Computed values

1. bare GaAs(110) with an in-plane strain of +3.0%, neutral P atom on As's site, 1.44 nm² supercell: ωB97M-V//r2SCAN+rVV10 (remark: r2SCAN+rVV10 missed its lab check) energy change on moving the atom from the sixth layer to the top layer 0.13 eV, energy change on moving the atom from the sixth layer to the second layer -0.02 eV, energy change on moving the atom from the sixth layer to the third layer 0.02 eV, segregation energy from the sixth to the fourth atomic layer, negative if favourable 0.00 eV